Simulation summary

| Compound | Symmetry | Functional | Remark | Electron effective mass m* [mₑ] |
|---|---|---|---|---|
| strontium gallium oxide Sr3Ga2O6 | I4/mmm | DFT (r2SCAN) | - | 0.38 |
| YAlV2O8 | I-4 | TASK | doubtful | 5.07 |